Calculated properties

GaAlTe3 [Cc] | r2SCAN meta-GGA | density: 4.92 g/cm³ | energy above competing phases: 7 meV/atom | cohesive energy: 3.12 eV/atom
Ba7Ga4Sb9 [Pmmn] | r2SCAN+rVV10 | density: 5.54 g/cm³ | energy above competing phases: -4 meV/atom | cohesive energy: 3.61 eV/atom | states at Fermi level: 0.03 per eV per atom [expt.: density 5.54 g/cm³ (orthorhombic, experimental, not from X-ray cell)]
Zr2Si2SbTe [P4mm] | r2SCAN meta-GGA | energy of formation: -0.73 eV per atom
RbCu2VS4 [Ama2] | r2SCAN+rVV10 (remark: without LO-TO splitting) | top optical phonon: 488 cm⁻¹